Au2O3 [Fdd2] by HSE06 -> computed smallest direct gap 2.890 eV
dimagnesium silicate (Mg2SiO4) [P-3m1, no. 164], (0001) in-plane biaxial strain of +2% by DD-RSH-CAM -> computed smallest direct gap 8.955 eV [experiment: unstrained Mg2SiO4 (forsterite, Pnma): band gap 8.4 eV (single crystal)]